First-principles data

LAK on r2SCAN geometries run on hexagonal InN (P63mc) in which C substitutes for 2.78% of the In (dopant concentration 8.9×10²⁰ cm⁻³), neutral-dopant supercell, cell held at the pristine r2SCAN lattice, mirror-only site symmetry, spin-orbit coupling omitted (remark: not checked against measurements) finished: doping-induced valence band edge shift (aligned at the host cores) = -0.028 eV, valence-band-edge spectral weight after doping = 73 %, C character of the VBM = 0.1 %, ΔE_C on doping (host-core aligned) = -0.136 eV, Bloch character retained by the conduction band edge = 72 %, CBM weight on C = 0.8 %
rev-vdW-DF2//r2SCAN+rVV10 run on β-ZrF4(100), ligand transfer F* + In(CH3)3 → CH3* + InF(CH3)2, which hands CH3 to a top Zr atom (originally bonded to 6 F), 1.54 nm² cell (remark: r2SCAN+rVV10 missed its lab check on barriers; a lower path may exist; a more strongly bound state lies off this path) finished: highest overall barrier between any state and a later state, with the desorption step counted = 1.91 eV
HSE06 ΔSCF on r2SCAN geometries run on AlN, Y–H complex (Y_Al–H_i), charge +1, atom: Y with 5 N at 2.15 to 2.88 Å, part of the defect (remark: such values missed their lab check, which had only other elements) finished: Y 3d XPS chemical shift vs. Y on the Al site (q = 0) = 1.11 eV
ωB97X-D3(BJ) run on gas-phase protolysis TiCpCl3 + HBr → TiCpBrCl2 + HCl finished: molar reaction entropy Δ_rS at T = 298 K and p = 1 bar = -5.7 J/(mol K), ΣZPE(products) − ΣZPE(reactants) = 0.8 kJ mol⁻¹
transition-state theory on r2SCAN+rVV10 run on Si(100)-(2×1), with one H on each dimer atom, reaction Si-H* + B(OEt)3 → Si-B(OEt)2* + EtOH (ligand exchange on a hydrogen-ended surface), 1.18 nm² cell (remark: not checked against measurements) finished: log10 of the rate constant (s⁻¹) for reaction from the adsorbed state at 100 °C = -13.5, log10 of the rate constant (s⁻¹) for reaction from the adsorbed state at 200 °C = -7.9, log10 of the rate constant (s⁻¹) for reaction from the adsorbed state at 300 °C = -4.2, log10 of the rate constant (s⁻¹) for reaction from the adsorbed state at 400 °C = -1.7
HISS run on GaAs, Ga–vacancy complex (Ga_As–V_As), total magnetization (μB): 1 for q = 0, 0 for q = -1, metastable minimum for q = -1 (remark: from an extrapolated curve; such barriers missed their lab check, and real ones can be far lower) finished: classical hole-capture energy barrier from the crossing of the configuration-coordinate curves, initial charge -1 = 0.22 eV
HSE06 on r2SCAN+rVV10 geometries run on unsupported 8-cation-layer Hf0.5Zr0.5O2 (112) slab cleaved from the tetragonal P42/nmc phase, orientation given for a 3.6 Å × 3.6 Å × 5.2 Å cell, alternating hafnium and zirconium planes, biaxial strain ε = -1.5%, bare surfaces (remark: not checked against measurements; the k-mesh can miss a band edge) finished: two-surface average ionization energy (IE) = 7.01 eV, E_ea averaged over the two sides = 2.12 eV
r2SCAN meta-GGA run on B on Si's site with added H near the SiO2/Si(001) interface, model 3, distance from interface 1 into the Si: 3.5 Å (remark: one site in one model; shallow levels aren't counted) finished: charge state of lowest formation energy with E_F at the silicon valence band edge = 0.00 e, most stable charge state for a Fermi level at the Si conduction-band edge = -1 e